- BAl3P3Sb in P3m1, trigonal: DFT-PBEsol elastic stiffness c33 195.4 GPa, elastic stiffness c44 31.12 GPa, Poisson's ratio (Hill) 0.334, calculated Vickers hardness (empirical relation) 4.444 GPa, longitudinal sound speed in the polycrystalline material 6.098 km s⁻¹, isotropic aggregate VS 3.042 km s⁻¹